First-principles data

triclinic Ir₄PdB₄ (P1̄, no. 2) by r2SCAN → elastic constant (C45) 13.0 GPa, elastic constant (C46) -3.5 GPa, elastic constant (C56) 37.9 GPa
monoclinic Ni₂PtCu₂Zn₂ (C2/m, no. 12) by r2SCAN → interband ε2 (3 eV) 10, interband ε2 (5 eV) 6.8
Sr3Sn2N2 (P21/m) by r2SCAN+rVV10 → mean Bader charge (Sr) 1.41 e, mean Bader charge (Sn) -0.33 e, mean Bader charge (N) -1.79 e
monoclinic MgHfPd₃ (Cm, no. 8) by r2SCAN → absorption of a small sphere in water (400 to 700 nm) 14 μm²/μm³, absorption of a small sphere in water (700 to 1350 nm) 7.2 μm²/μm³